[optPBE-vdW] GdNaSe2 [R-3m], (11-20) surface plane, 8.3 Å film: largest spin moment on one atom = 6.761 μB
[HSE06] La3MgY2 [P4/mmm] (remark: doubtful: it includes the strain energy of another functional's geometry): energy of formation = 0.01 eV per atom
[LDA] ordered MoS1.25Te0.75 [Pm], neutral S interstitial (S_{i}), 24-atom cell, from the pure elements (remark: doubtful: it includes the strain energy of another functional's geometry): defect formation energy = 0.19 eV
[PBEsol+DMFT] Ca2MnSe4Sn [P2/m]: largest lasting moment of a d shell in the paramagnet = 4.876 μB, largest instantaneous moment of a d shell = 4.888 μB